{"compound": "KLiBaCl4", "space_group": "P21/m, monoclinic", "method": "r2SCAN+rVV10", "theoretical minimum direct band gap [eV]": 5.66}
{"compound": "MgScGaS4", "space_group": "Pnma, orthorhombic", "method": "HSE06", "theoretical minimum direct band gap [eV]": 2.95, "bandgap calculated with spin–orbit coupling (SOC) [eV]": 2.84}
{"compound": "Rb2BiSbO4", "space_group": "C2, monoclinic", "method": "HSE06", "theoretical minimum direct band gap [eV]": 3.01, "bandgap calculated with spin–orbit coupling (SOC) [eV]": 2.93, "theoretical lowest direct bandgap including spin-orbit interaction [eV]": 2.93}
{"compound": "NaHg2InBr4", "space_group": "P1, triclinic", "method": "HSE06", "theoretical minimum direct band gap [eV]": 2.84, "bandgap calculated with spin–orbit coupling (SOC) [eV]": 2.85, "theoretical lowest direct bandgap including spin-orbit interaction [eV]": 2.85}
{"compound": "Mg3H5F", "space_group": "P2/m, monoclinic", "method": "r²SCAN", "theoretical minimum direct band gap [eV]": 5.37}
{"compound": "Li2AgVS4", "space_group": "P-42m, tetragonal", "method": "HSE06", "theoretical minimum direct band gap [eV]": 2.52, "bandgap calculated with spin–orbit coupling (SOC) [eV]": 2.35}
{"compound": "NdYbS3", "space_group": "Cmcm", "method": "HSE06", "remark": "4f levels left out", "theoretical minimum direct band gap [eV]": 1.78}
{"compound": "C18H20Ag2N4O6S2", "space_group": "P-1", "method": "HSE06", "theoretical minimum direct band gap [eV]": 3.65, "bandgap calculated with spin–orbit coupling (SOC) [eV]": 3.63}